DFT results

ordered ZnGa0.5Al1.5O4 (space group Cm), under biaxial strain of -0.75% in the (001) plane by DFT-PBE (remark: doubtful) → mh* (harmonic average over directions) 1.495 m₀
Co2Pd (space group P-3m1), under biaxial strain of -3% in the (0001) plane by MEAM (force field) (remark: without LO-TO splitting) → highest optical phonon frequency at Γ 293 1/cm
Zn3S2Se (space group Imm2), under biaxial strain of -3% in the (010) plane by revPBE → total energy per atom referenced to zero strain 13.94 meV/atom, half-trace of the in-plane stress tensor (compression negative) -3.501 GPa
BaFBr (space group P4/nmm), using the BaFCl cell parameters by DFT-PBEsol → mean nearest-neighbour (NN) spacing 2.798 Å, mean Br-site bond distance (CN = 9) 3.292 Å